Simulation summary

crystal & symmetry & theory & result \\
\hline
Rh3Pt13 & Amm2 & LAK & density of states within about 0.4 eV of the Fermi level 1.529 states/eV per atom \\
Hf$_{2}$Mg$_{2}$SbAs & Cmcm, No. 63 & r²SCAN & volume 22 Å³/atom \\